Calculated properties

According to r²SCAN, rhombohedral actinium platinum hydride (AcPtH2) (space group R-3m, #166) has an ε″ (interband, 0.5 eV) of 9.6, an ε″ (interband, 0.75 eV) of 12, an ε″ (interband, 1 eV) of 11, an ε″ (interband, 1.25 eV) of 10, an ε″ (interband, 1.5 eV) of 8.3 and an ε″ (interband, 2 eV) of 3.5.
According to r²SCAN, tetragonal scandium zirconium arsenide (Sc2ZrAs2) (space group P4/mbm, #127) has an ε″ (interband, 0.5 eV) of 45, an ε″ (interband, 0.75 eV) of 30, an ε″ (interband, 1 eV) of 21, an ε″ (interband, 1.25 eV) of 15, an ε″ (interband, 1.5 eV) of 16 and an ε″ (interband, 2 eV) of 16.